Calculated properties

formula, space group, system, functional, remark, calculated electronic band gap [eV]
trigonal S7 Se1 W3 Zr1, P3m1, -, HISS, -, 0.00
hexagonal In1 Se2 V1, P-6m2, sheared by +2.25% between the [0001] and [1-100] axes, HSE, -, 0.00
cubic Bi1 Li1 Ru1 Ti1, F-43m, -, optPBE-vdW, -, 0.53
tetragonal Ag6 Au1 Li1 Pt4, I4/mmm, -, WC, -, 0.00
AuAg3, I4/mmm, "-3% biaxial strain in the (001) plane, other dimensions held", HSE, -, 0.00
orthorhombic Hf2 Nb3 Pd3 Ti3 Zr1, Cmm2, -, HSE, -, 0.00
tetragonal Ag1 Ni1 Sn1, P4_2/mmc, -, HSE, -, 0.00
hexagonal Ge1 Ir1 Nb1, P-6m2, -, HISS+SOC, -, 0.00
NbVF6, I4/mmm, +4.5% biaxial strain in the (001) plane, HSE, doubtful, 2.27
tetragonal C1 Ge2 Si5, I-42m, sheared by +0.75% between the [110] and [001] axes, HSE, -, 0.73
orthorhombic ordered Ta0.5Nb0.5W, Immm, -, HSEsol, -, 0.00
monoclinic Ga1 O8 V3, Cm, under uniaxial strain of -2.4% in the [010] direction, r²SCAN+D3(BJ), -, 0.00